With PBE0-D3(BJ)//ωB97X-D3(BJ), we obtain for the gas-phase addition Ta((CH3)3CN)(N(CH3)2)3 + SiH4 → Ta((CH3)3CNH)(N(CH3)2)3(SiH3) (remark: not checked against measurements) an activation enthalpy ΔH‡ at 298 K for the singlet pathway from isolated reactants of 95.1 kJ/mol. Calculations on the formation of PtH(PH₂)Cl₂(CO)₂ from PtCl₂(CO)₂ and PH₃ by gas-phase oxidative addition with CCSD(T)//ωB97X-D3(BJ) (remark: the same calculation in ωB97M-V missed its lab check on activation energies; its basis overbinds saddles with such heavy atoms, so the barrier is probably too low) yield an activation enthalpy ΔH‡ at 298 K for the singlet pathway from isolated reactants of 136.4 kJ/mol. With ωB97M-V//ωB97X-D3(BJ), we obtain for the gas-phase reaction Mo(CH₂CHCH₂)₄ + N₂H₄ → Mo(CH₂CHCH₂)₃(NH₂NH) + CH₃CHCH₂ (remark: this method missed its lab check on activation energies) an activation enthalpy ΔH‡ at 298 K for the singlet pathway from isolated reactants of 98.5 kJ/mol. With ωB97M-V//ωB97X-D3(BJ), we obtain for the gas-phase ligand exchange SiHCl3 + Ga(CH3)3 → SiHCl2CH3 + Ga(CH3)2Cl (remark: not checked against measurements) an activation enthalpy ΔH‡ at 298 K for the singlet pathway from isolated reactants of 89.5 kJ/mol. Calculations on the bimolecular gas-phase insertion step GeH₂ + SiHCl₃ → GeH₂ClSiHCl₂ with CCSD(T)//ωB97X-D3(BJ) (remark: the same calculation in ωB97M-V missed its lab check on activation energies; its basis overbinds saddles with such heavy atoms, so the barrier is probably too low) yield an activation enthalpy ΔH‡ at 298 K for the singlet pathway from isolated reactants of 11.5 kJ/mol. Calculations on the gas-phase ligand exchange TaH(CH3)3Cl + SiH4 → TaH2(CH3)3 + SiH3Cl with PBE0-D3(BJ)//ωB97X-D3(BJ) (remark: not checked against measurements; the saddle lies below the separated products) yield an activation enthalpy ΔH‡ at 298 K for the singlet pathway from isolated reactants of 74.4 kJ/mol. With PBE0-D3(BJ)//ωB97X-D3(BJ), we obtain for the gas-phase reaction Al(C₂H₅)F₂ + HF → AlF₃ + C₂H₆ (remark: the same calculation in ωB97M-V missed its lab check on activation energies) an activation enthalpy ΔH‡ at 298 K for the singlet pathway from isolated reactants of -28.6 kJ/mol. Calculations on the gas-phase abstraction reaction of O atoms with GeH₄ to give GeH₃ and OH with ωB97M-V//ωB97X-D3(BJ) (remark: this method missed its lab check on activation energies) yield a ΔH‡ (298 K, triplet path, vs. separated reactants) of -2.4 kJ/mol. With ωB97M-V//ωB97X-D3(BJ), we obtain for the protolytic ligand exchange Al(CH₃CH(CH₃)O)(CH₃)(NH₂) + NH₃ → Al(CH₃CH(CH₃)O)(NH₂)₂ + CH₄ in the gas phase (remark: this method missed its lab check on activation energies) an activation enthalpy ΔH‡ at 298 K for the singlet pathway from isolated reactants of 38.8 kJ/mol. Calculations on the gas-phase reaction Mo(cyclo[CH2CHCHCHCHCHCH])(CO)2 + Si(OH)2(OSiH3)2 → MoH(cyclo[CH2CHCHCHCHCHCH])(OSi(OH)(OSiH3)2)(CO)2 (second reactant: a molecular model of a geminal silanol; surface modeled: silica) with PW6B95-D3(BJ)//ωB97X-D3(BJ) (remark: not checked against measurements) yield an activation enthalpy ΔH‡ at 298 K for the singlet pathway from isolated reactants of -9.8 kJ/mol. With r²SCAN-D4//ωB97X-D3(BJ), we obtain for the formation of SnCl and GeH₃Cl from SnCl₂ and GeH₃ via gas-phase abstraction (remark: the same calculation in ωB97M-V missed its lab check on activation energies; the saddle lies below the separated products) an enthalpy of activation at 298 K (doublet pathway, from separated reactants) of -17.7 kJ/mol. Calculations on the gas-phase reaction Pt(NH₂)F₅ + NH₃ → Pt(NH₂)₂F₄ + HF with r²SCAN-D4//ωB97X-D3(BJ) (remark: the same calculation in ωB97M-V missed its lab check on activation energies; strong spin-orbit coupling is left out) yield a ΔH‡ (298 K, triplet path, vs. separated reactants) of 35.1 kJ/mol.